DFT results

## Th diffusion in bulk Ir
r²SCAN results
remark: this method missed its lab check
Em of the substitutional Th–Ir vacancy pair: 2.54 eV